First-principles data

Hg2Pt2Ga (space group C2/c) / PBEsol / density of states within about 0.2 eV of the Fermi level: 0.298 states/eV per atom / energy relative to the Immm structure: 12.67 meV/atom
MgLaAgGa₂ (space group No. 119) / optB88-vdW / density of states within about 0.2 eV of the Fermi level: 0.498 states/eV per atom
MoB (space group No. 141), +3% axial strain along [001] at fixed cross-section / HSEsol / density of states within about 0.2 eV of the Fermi level: 0.268 states/eV per atom / energy relative to the unstrained cell: 16.75 meV/atom / uniaxial stress, positive in tension: 17.21 GPa
SbPSe (space group No. 129) / r2SCAN+D3(BJ) (remark: doubtful) / density of states within about 0.2 eV of the Fermi level: 0.419 states/eV per atom
face-centered cubic Ru, +1% (111) biaxial strain, out-of-plane dimension fixed / rSCAN / density of states within about 0.2 eV of the Fermi level: 1.077 states/eV per atom / mean Fermi velocity: 6.905 10⁵ m/s / energy relative to the unstrained cell: 6.569 meV/atom / mean in-plane stress, positive in tension: 7.694 GPa
LuPo (space group No. 194) / LDA (VWN)+SOC / density of states within about 0.2 eV of the Fermi level: 0.735 states/eV per atom
BaAg2ZnSb (space group Imm2) / rev-vdW-DF2 / density of states within about 0.2 eV of the Fermi level: 0.334 states/eV per atom
Sc₆Sn₂C (space group No. 164), cell parameters taken from Sc₆Sn₂O / r2SCAN+rVV10 (remark: doubtful: the average over energy may be far from the value at the Fermi level itself, and can even change the other way) / density of states within about 0.2 eV of the Fermi level: 1.150 states/eV per atom
L12 TiCo3 (space group Pm-3m), +3% biaxial strain in the (110) plane, other dimensions held / WC / density of states within about 0.2 eV of the Fermi level: 1.161 states/eV per atom / mean Fermi velocity: 2.333 10⁵ m/s / spin polarisation near the Fermi level: -74.66 % / largest spin moment on one atom: 1.146 μB
Hf₂CS MAX phase (space group No. 194), biaxially strained by -3% in the (0001) plane / SCAN / density of states within about 0.2 eV of the Fermi level: 0.156 states/eV per atom
Ti₂WSn (space group No. 63) / BLYP / density of states within about 0.2 eV of the Fermi level: 0.423 states/eV per atom
LaGa (space group No. 221) / HSE06 / density of states within about 0.2 eV of the Fermi level: 0.349 states/eV per atom / mean Fermi velocity: 5.442 10⁵ m/s
CoBiO (space group R-3m) / GAM / density of states within about 0.2 eV of the Fermi level: 0.779 states/eV per atom / largest spin moment on one atom: 2.430 μB
Ti₃Nb₂Ru₃ (space group No. 65), [010], [100] shear strain component = +4.5% / r²SCAN / density of states within about 0.2 eV of the Fermi level: 0.705 states/eV per atom / energy relative to the unstrained cell: 6.594 meV/atom / shear stress: 3.062 GPa
WRu₂Pt (space group No. 38), -3% (001) biaxial strain, out-of-plane dimension fixed / PBEsol / density of states within about 0.2 eV of the Fermi level: 0.735 states/eV per atom / energy relative to the unstrained cell: 65.07 meV/atom / mean in-plane stress, positive in tension: -26.06 GPa
Sr₂Pd₄As₃Sb (space group No. 115) / r²SCAN / density of states within about 0.2 eV of the Fermi level: 0.492 states/eV per atom
MnPd (space group No. 123), +3% (001) biaxial strain, out-of-plane dimension fixed / LDA (remark: not the ground state) / density of states within about 0.2 eV of the Fermi level: 0.640 states/eV per atom / mean Fermi velocity: 4.655 10⁵ m/s / spin polarisation near the Fermi level: -52.04 % / largest spin moment on one atom: 3.724 μB / energy relative to the unstrained cell: 26.19 meV/atom / mean in-plane stress, positive in tension: 9.280 GPa; vs observed: unstrained MnPd (CuAuI type, P4/mmm): ordered moment 4.4 μB (for Mn, 298 K, neutron diffraction)
VMnNi2 (space group I4/mmm) / PBEsol (remark: doubtful) / density of states within about 0.2 eV of the Fermi level: 0.759 states/eV per atom / mean Fermi velocity: 2.803 10⁵ m/s / spin polarisation near the Fermi level: -0.79 % / shear modulus (Hill average): 113.6 GPa / Young's modulus (Hill average): 289.5 GPa / elastic constant C11: 282.2 GPa
PtNb₂S₄Se₂ (space group No. 12), biaxially strained by -1.2% in the (010) plane / HSE06+D3(BJ) / density of states within about 0.2 eV of the Fermi level: 0.129 states/eV per atom
AuAg₂Sn₂ (space group No. 51) / TM / density of states within about 0.2 eV of the Fermi level: 0.331 states/eV per atom
Zr8OsRu (space group P-1) / HISS / density of states within about 0.2 eV of the Fermi level: 0.850 states/eV per atom
CoAu5Ga2Bi2 (space group P3m1) / mBEEF / density of states within about 0.2 eV of the Fermi level: 0.450 states/eV per atom
anti-CdI2-type Ti₂O, -1% [11̄00] uniaxial strain / GFN1-xTB (tight binding) / density of states within about 0.2 eV of the Fermi level: 2.299 states/eV per atom / mean Fermi velocity: 0.792 10⁵ m/s / energy relative to the unstrained cell: 0.683 meV/atom / uniaxial stress, positive in tension: -1.851 GPa
PdAuAgIn (space group No. 216) / LAK / density of states within about 0.2 eV of the Fermi level: 0.305 states/eV per atom / mean Fermi velocity: 12.26 10⁵ m/s
Cu₃In₂Ge (space group No. 38) / vdW-DF-C09 / density of states within about 0.2 eV of the Fermi level: 0.344 states/eV per atom
TiNb₅Ga₂C₂ (space group No. 38) / PBEsol / density of states within about 0.2 eV of the Fermi level: 0.484 states/eV per atom / shear modulus (Hill average): 101.8 GPa / Young's modulus (Hill average): 261.1 GPa / Poisson's ratio (Hill average): 0.283 / longitudinal speed of sound in a polycrystal: 6.579 km/s / transverse speed of sound in a polycrystal: 3.619 km/s
ZnRhTe (space group No. 216), biaxially strained by -1.2% in the (110) plane / r²SCAN / density of states within about 0.2 eV of the Fermi level: 0.442 states/eV per atom / mean Fermi velocity: 6.519 10⁵ m/s / energy relative to the unstrained cell: 2.135 meV/atom / mean in-plane stress, positive in tension: -1.483 GPa
Ca₅PdAg₄ (space group No. 123), +0.5% [100] uniaxial strain / LDA / density of states within about 0.2 eV of the Fermi level: 0.586 states/eV per atom / energy relative to the unstrained cell: 0.129 meV/atom / uniaxial stress, positive in tension: 0.216 GPa
Ti2Ru (space group P-3m1) / r²SCAN / density of states within about 0.2 eV of the Fermi level: 0.620 states/eV per atom / spin polarisation near the Fermi level: 6.79 % / largest spin moment on one atom: 1.277 μB
RhPtCu2Al2 (space group Fmm2) / HSEsol+SOC / density of states within about 0.2 eV of the Fermi level: 0.357 states/eV per atom
Nb₂Ni (space group No. 69) / HSE06 / density of states within about 0.2 eV of the Fermi level: 0.614 states/eV per atom / mean Fermi velocity: 5.658 10⁵ m/s / shear modulus (Hill average): 64.40 GPa / Young's modulus (Hill average): 174.2 GPa / Poisson's ratio (Hill average): 0.352 / longitudinal speed of sound in a polycrystal: 5.635 km/s
TiTaCo (space group No. 69), biaxially strained by +4.5% in the (010) plane / AM05 / density of states within about 0.2 eV of the Fermi level: 1.202 states/eV per atom